Within HISS, H_i in amorphous InGaZnO4 with a low mass density of 4.75 g/cm³ (EF at the CBM, referenced to ½H2) (remark: a learned potential made the glass; not checked against measurements) is found to have a σ(E_f) at the most stable site across samples, q = +1 of 0.17 eV and an inter-sample SD of ΔEf at the energetically preferred site in the -1 charge state (only the hydride included in the -1 state) of 0.15 eV. Within DD-PBE0, missing oxygen atom in amorphous In-Ga-Zn oxide with In, Ga and Zn in the atomic ratio 1:3:2 (EF at the CBM, referenced to ½O2) (remark: a learned potential made the glass; not checked against measurements) is found to have a σ(E_f) at the most stable site across samples, q = +2 of 0.26 eV and a σ(E_f) at the most stable site across samples, q = 0 of 0.23 eV.